Calculated properties

amorphous SiO2 with 4.1×10¹⁴ OH/cm², reaction [C4H10O2Si]H* + HfCl4 → [C4H10O2Si]HfCl3* + HCl at a full inhibitor layer of butyltrihydroxysilane (bound by Si(nBu)(OH)3 + H* → SiC4H11O2* + H2O; 2.8 per nm²), 1.45 nm² periodic slab, gas held at 10 Pa by transition-state theory on ωB97M-V//r²SCAN+rVV10 (remark: not checked against measurements; one patch of a glass that a learned potential made; the slab has a lower form; with estimated vibrations) → Arrhenius activation energy of the surface reaction starting from the adsorbed state at 250 °C 0.93 eV, log10 of the first-order rate constant for reaction of the adsorbed species, in s⁻¹, at 250 °C 4.1, base-10 logarithm of the reverse rate coefficient in s⁻¹ at 250 °C 11.5, Ea,des of the gaseous product at 250 °C (Arrhenius) 0.28 eV, base-10 logarithm of the product desorption rate constant in s⁻¹ at 250 °C 12.9, log10 of the reaction probability at 250 °C 0.0